Computed values

At the r2SCAN meta-GGA level, orthorhombic iron diboride in Pmmn, #59 shows a formation energy of -0.11 eV/atom. At the r2SCAN+D3(BJ) level, triclinic BiSbS<sub>2</sub>Br<sub>2</sub> in P-1, #2 shows a formation energy of -0.70 eV/atom. According to DFT-LDA, tetragonal InGe<sub>2</sub>Sb in I-42d, #122 has a formation energy of 0.12 eV/atom. At the DFT (PBEsol) level, AgTl2GaF6 in P-3m1 shows a formation energy of -1.92 eV/atom. According to DFT (PBEsol), tetragonal Ba<sub>3</sub>In<sub>2</sub>O<sub>6</sub> (barium indium oxide) in I4/mmm, #139 has a formation energy of -2.23 eV/atom. According to r2SCAN meta-GGA, tetragonal NbPt<sub>2</sub>Al<sub>3</sub> intermetallic in P4/mmm, #123 has a formation energy of -0.79 eV/atom. According to DFT (PBEsol), monoclinic LuAgSe<sub>2</sub> (lutetium silver selenide) in P2/m, #10 has a formation energy of -1.12 eV/atom. According to DFT (PBEsol), tetragonal CaAu<sub>2</sub>Sn<sub>2</sub> intermetallic in I4/mmm, #139 has a formation energy of -0.45 eV/atom.